DFT results

When tetragonal pentamolybdenum trisilicide(321) surface is calculated with r2SCAN, the surface energy is 2.57 J/m².
When Ti4Mn2InAl (space group P-4m2) is calculated with r2SCAN, the largest atomic moment is 3.57 μB, the magnetisation is 0.00 T and the size of the spin polarisation at Fermi level is 79 %.
We ran r2SCAN on Cu5Fe3 (space group P21/m) and found that its largest atomic moment is 2.85 μB, its magnetisation is 1.01 T, its size of the spin polarisation at Fermi level is 41 % and its lead of parallel spins over the best other order is 32 meV per magnetic atom.
When Al2AuCuGa2(102) surface (space group P4mm) is calculated with r2SCAN, the surface energy is 1.08 J/m².
When VCrB2 (space group P21/m) is calculated with r2SCAN, the density is 6.03 g/cm³, the cohesive energy is 5.80 eV/atom and the states at Fermi level is 0.521 per eV per atom.
We ran r²SCAN+U on VAsO3 (space group Pnma) and found that its largest atomic moment is 1.60 μB, its magnetisation is 0.43 T and its lead of parallel spins over the best other order is 1 meV per magnetic atom.
We ran r2SCAN on bismuth phosphate(10-10) surface (space group P31m) and found that its ionization potential is 6.36 eV.
We ran r2SCAN on Co2FeSc3 (space group P4/mmm) and found that its largest atomic moment is 2.79 μB and its lead of parallel spins over the best other order is 5 meV per magnetic atom.
When BS3Sb (space group P213) (no spin) is calculated with r²SCAN+rVV10, the formation energy is -0.39 eV per atom.
We ran r²SCAN+rVV10 on Cd3Se2Te (space group Fdd2) and found that its density is 5.69 g/cm³, its energy above competing phases is 8 meV/atom and its cohesive energy is 2.63 eV/atom.
When YCo2Cu3 (space group Cmmm) is calculated with r2SCAN, the largest atomic moment is 1.64 μB, the magnetisation is 0.00 T, the size of the spin polarisation at Fermi level is 0.00 % and the lead of parallel spins over the best other order is -44 meV per magnetic atom.
We ran r²SCAN+rVV10 on PtTiTe3 (space group R3m) and found that its formation energy is -0.51 eV per atom.
We ran r2SCAN on Ba5TbTe3 (space group I4/mmm) (remark: 4f moments left out; the magnetic order is undecided) and found that its largest atomic moment is 0.12 μB, its magnetisation is 0.00 T and its size of the spin polarisation at Fermi level is 4 %.
When Ir2O6Pt (space group R-3m) is calculated with r2SCAN (remark: the magnetic order is undecided), the largest atomic moment is 0.22 μB, the magnetisation is 0.00 T, the size of the spin polarisation at Fermi level is 0.00 % and the lead of parallel spins over the best other order is 0.0 meV per magnetic atom.
When O6RuSb2(101) surface (space group P42/mnm) is calculated with r2SCAN, the surface energy is 0.54 J/m².
When ZrO2 (phase not stated) is measured, the band gap is 5.8 eV. We ran r2SCAN on zirconia (space group C2/m) and found that its calculated band gap is 5.05 eV.